MnCrTiO6 (space group P42nm) by r2SCAN with spin–orbit coupling => anisotropy constant K 0.14 MJ/m³, magnetocrystalline anisotropy energy 0.038 meV per magnetic atom
Ni2CuAu (space group I-4m2) by r2SCAN with spin–orbit coupling => anisotropy constant K 1.10 MJ/m³, magnetocrystalline anisotropy energy 0.17 meV per magnetic atom, μ₀H_K 9.1 T, hardness parameter κ 3.87, upper bound on (BH)_max 18 kJ/m³
Al4VO7 (aluminum vanadium oxide) (space group Cmcm, #63) by r2SCAN with spin–orbit coupling => anisotropy constant K 0.0053 MJ/m³, magnetocrystalline anisotropy energy 0.0046 meV per magnetic atom
CuNiSe2 (copper nickel selenide) (space group Pc, #7) by r2SCAN with spin–orbit coupling => anisotropy constant K 0.038 MJ/m³, magnetocrystalline anisotropy energy 0.016 meV per magnetic atom